Formula	Space group	System	Method	Result
Ti3Nb2V2N7	R3m	at 20 GPa	LDA	theoretical E_gap 0.00 eV
Bi2Sn3As6	R3m, rhombohedral	-	r²SCAN	unit-cell parameter a 4.131 Å; lattice parameter c 56.84 Å; crystallographic density D_x 7.256 g/cm³; average nearest-neighbour interatomic distance 2.794 Å